Compound; Symmetry; Case; Theory; Remark; Specific surface energy [J m⁻²]
(100) As2 Hf1 Ni1 surface; P4/nmm; thickness t = 7.6 Å; DFT-PBEsol; -; 1.46
(100) Al1 Na1 Se2 surface; I4/mcm; thickness t = 15.1 Å; HISS; doubtful: it includes the strain energy of another functional's geometry; 0.17
(11-20) Ge3 Se2 Sn2 Te3 surface; R3m; thickness t = 4.2 Å; DFT-PBEsol; -; 0.26
(100) Mg2 Sr1 Zn2 surface; I4/mmm; thickness t = 6.6 Å; optB88-vdW; doubtful: it includes the strain energy of another functional's geometry; 0.80
(100) Cd1 Cl4 K2 surface; C2/m; thickness t = 17.2 Å; DFT-PBEsol; -; 0.20
(001) Fe1 P1 Se1 surface; P21/c; thickness t = 7.9 Å; TM; doubtful: it includes the strain energy of another functional's geometry; 0.97
(110) Ag1 La2 Mg4 Pt1 surface; Amm2; thickness t = 3.9 Å; r2SCAN+D3(BJ); -; 1.03
(110) O4 Ru1 Ta1 surface; I41md; thickness t = 4.8 Å; MACE-MPA-0 (machine-learned potential); -; 1.11